DFT results

Cu2NiSiSe2Te2 [C2] / DFT (r2SCAN) / mass density: 5.794 g/cm^3 / average nearest-neighbor distance: 2.385 Å / lattice constant a: 12.53 Å / lattice parameter b: 5.646 Å / unit-cell edge length c: 5.644 Å / β (conventional cell): 115.8 °
rhombohedral HgPbCl6 [R-3] / DFT (r2SCAN) / mass density: 4.809 g/cm^3 / average nearest-neighbor distance: 2.582 Å / lattice constant a: 6.449 Å / unit-cell edge length c: 17.85 Å / average Pb-site bond length (6 nearest neighbors): 2.568 Å
cubic CrRu2Ga [Fm-3m] / DFT (r2SCAN) / mass density: 10.16 g/cm^3 / average nearest-neighbor distance: 2.581 Å / lattice constant a: 5.960 Å / average Cr-site bond length (8 nearest neighbors): 2.581 Å
tetragonal SrBeSi2As4 [I-4] / DFT (r2SCAN) / mass density: 4.113 g/cm^3 / average nearest-neighbor distance: 2.426 Å / lattice constant a: 6.302 Å / unit-cell edge length c: 9.199 Å / average Sr-site bond length (4 nearest neighbors): 2.956 Å
orthorhombic Cd2ZnSeTe2 [C222] / DFT (r2SCAN) / mass density: 6.266 g/cm^3 / average nearest-neighbor distance: 2.690 Å / lattice constant a: 4.540 Å / lattice parameter b: 7.294 Å / unit-cell edge length c: 9.994 Å / average Zn-site bond length (2 nearest neighbors): 2.679 Å
monoclinic Ba4PC [P2/m] / DFT (r2SCAN) / mass density: 3.552 g/cm^3 / average nearest-neighbor distance: 2.923 Å / lattice constant a: 7.793 Å / lattice parameter b: 4.435 Å / β (conventional cell): 103.9 ° / average C-site bond length (6 nearest neighbors): 2.902 Å
Na2CdPbO4 [I-42m] / DFT (r2SCAN) / mass density: 5.399 g/cm^3 / average nearest-neighbor distance: 2.145 Å / lattice constant a: 4.984 Å / unit-cell edge length c: 10.64 Å / average distance d_avg from Na to the 4 nearest atoms: 2.280 Å
triclinic SnPb5C4Ge2 [P1] / DFT (r2SCAN) / mass density: 8.460 g/cm^3 / average nearest-neighbor distance: 2.346 Å / lattice constant a: 6.883 Å / lattice parameter b: 6.891 Å / unit-cell edge length c: 6.893 Å / average distance d_avg from Pb to the 2 nearest atoms: 2.335 Å